TiN(111), with a full layer of O in the places of the next N, and H on one O in three, carrying the product of O-H* + CoCp2 → O-Co(C5H5)* + CpH, reaction Co(C5H5)* + H2 → CoH* + CpH, 0.93 nm² cell / optB88-vdW//r2SCAN+rVV10 (remark: not checked against measurements; the precursor's own reaction is doubtful; the reference surface isn't in its lowest form) / activation barrier (from the adsorbed state) 0.60 eV / transition-state energy (relative to the separated reactants) 0.47 eV / largest barrier from a minimum on the path itself 0.73 eV / reaction energy (from the separated reactants to the adsorbed products) 0.14 eV / reaction energy (from the separated reactants to the separated products) 2.01 eV / reaction energy (from the separated reactants to the separated products, with the surface annealed) 1.81 eV
clean W(110) surface, dicarbonyl(methylcyclopentadienyl)(nitrosyl)molybdenum adsorbed on a full inhibitor layer of aniline (bound by aniline → C6H6N* + ½ H2; 2.7 per nm²), less one molecule per cell,, 1.48 nm² surface unit cell / transition-state theory on r2SCAN+rVV10 (remark: not checked against measurements; with estimated vibrations) / Arrhenius activation energy of molecular desorption (250 °C) 1.22 eV / log10 of the prefactor of molecular desorption in s⁻¹ (250 °C) 22.1 / log10 of the rate constant of molecular desorption in s⁻¹ (150 °C) 7.5 / log10 of the rate constant of molecular desorption in s⁻¹ (250 °C) 10.3 / log10 of the rate constant of molecular desorption in s⁻¹ (350 °C) 12.2
clean Ru(0001) surface, reaction [C5H9O2]* + HfCl4 → Cl* + [C5H9O2]HfCl3* at a full inhibitor layer of pivalic acid (bound by tBuCOOH → C5H9O2* + ½ H2; 3.8 per nm²), 1.57 nm² surface unit cell, gas-phase pressure of 10 Pa / transition-state theory on rev-vdW-DF2//r2SCAN+rVV10 (remark: not checked against measurements; from a constrained structure, not a true saddle; the top may be a constrained point on the way into the layer; with estimated vibrations) / log10 of the rate constant of the reaction from the adsorbed state in s⁻¹ (250 °C) 1.4
O-Co(C5H5)*-modified a-HfO2 (6.7 OH per square nanometre), the chemisorbed product of O-H* + CoCp2 → O-Co(C5H5)* + CpH, reaction Co(C5H5)* + H2 → CoH* + CpH, 1.19 nm² surface unit cell / r2SCAN+rVV10 (remark: not checked against measurements; a spin crossing wasn't calculated; its electronic state is in doubt; one patch of a glass that a learned potential made; the precursor's own reaction is doubtful; the reference surface relaxed to a lower form) / transition-state energy (relative to the separated reactants) 1.21 eV
clean Cu(100) surface, tricarbonyl(trimethylenemethane)ruthenium adsorbed on a full inhibitor layer of butanethiol (bound by BuSH → C4H9S* + ½ H2; 5.9 per nm²), 1.01 nm² surface unit cell, gas-phase pressure of 10 Pa / transition-state theory on r2SCAN+rVV10 (remark: not checked against measurements; with estimated vibrations) / log10 of the equilibrium fractional coverage by the intact molecule, ignoring reactions (250 °C) -10.9
amorphous SiO2 with 4.1×10¹⁴ OH/cm², reaction O-H* + Ru(EtCp)2 → O-Ru(EtCp)* + EtCpH (Ru(EtCp)2 = bis(ethylcyclopentadienyl)ruthenium) at a full inhibitor layer of benzotriazole (bound by benzotriazole + OH* → C6H4N3* + H2O; 2.1 per nm²), less one molecule per cell,, 1.45 nm² surface unit cell, gas-phase pressure of 10 Pa / transition-state theory on optB88-vdW//r2SCAN+rVV10 (remark: not checked against measurements; one patch of a glass that a learned potential made; the reference layer relaxed to a lower form; the slab has a lower form; with estimated vibrations) / log10 of the rate constant of desorption of the gaseous product in s⁻¹ (250 °C) 4.5 / log10 of the reaction probability per collision (250 °C) -11.4
amorphous Al2O3 with 7.2×10¹⁴ OH/cm², reaction O-[C4H12NSi]* + MoO2(acac)2 → O-MoO(acac)2(O[C4H12NSi])* (MoO2(acac)2 = bis(acetylacetonato)dioxomolybdenum) at a full inhibitor layer of bis(dimethylamino)dimethylsilane (bound by SiMe2(NMe2)2 + H* → SiC4H12N* + C2H7N; 1.8 per nm²), 1.11 nm² surface unit cell / ωB97M-V//r2SCAN+rVV10 (remark: not checked against measurements; one patch of a glass that a learned potential made; the slab has a lower form) / transition-state energy (relative to the separated reactants) 1.97 eV / reaction energy (from the separated reactants to the adsorbed products) -0.61 eV